DFT results

| Compound | System | Method | Minimum bond length from adsorbed-species hydrogen to surface ruthenium [angstrom] | H-H bond length of the adsorbed species [angstrom] |
|---|---|---|---|---|
| H2 adsorbed on Ru(0001) precovered with 2.0 tmm per nm² | 1.02 nm² cell, tmm: trimethylenemethane | rev-vdW-DF2 | 1.71 | 0.96 |